First-principles data

crystal	symmetry	system	method	result
HfTiNi2Ge4	P4mm	-	HSE06	bulk modulus 132 GPa
lithium perrhenate	I4_1cd	-	HSE06	elastic constant C33 41.69 GPa; elastic constant C44 16.07 GPa; Poisson's ratio (Hill average) 0.299; longitudinal speed of sound in a polycrystal 3.005 km/s; transverse speed of sound in a polycrystal 1.608 km/s; elastic Debye temperature 216.0 K
FrKAgAuTe2	P3m1	-	HSE06	computed band gap 0.18 eV
Li7TaO6	R3	ε_biax = -0.5% in the (10-10) plane	PBEsol	hole mass (harmonic mean over directions) 1.142 m_e; energy relative to the unstrained cell 0.377 meV/atom; mean in-plane stress, positive in tension -0.946 GPa